DFT results

With r2SCAN ΔSCF on r2SCAN+rVV10 geometries, we obtain for a surface N atom (bonded to H and Si, and to Ta of the adsorbate; donating an H bond to N; 0.1 Å above the adsorbate-free surface's top heavy atom) beside intact adsorbed TaCl5 on β-Si3N4(0001) with 6.0 NH2 and 6.0 NH per nm² (coverage 0.67 per nm²) (remark: its lab check passed, but had no case like this; a bond of the surface opens) a core-level N 1s binding energy (from the vacuum level of the adsorbate-free surface, calibrated to one measured line) of 400.48 eV, a core-level N 1s binding-energy shift (relative to the substrate's own line) of 0.06 eV, an initial-state part of the N 1s shift (relative to the substrate's own line) of 0.25 eV and a final-state (screening) part of the N 1s shift (relative to the substrate's own line) of -0.19 eV.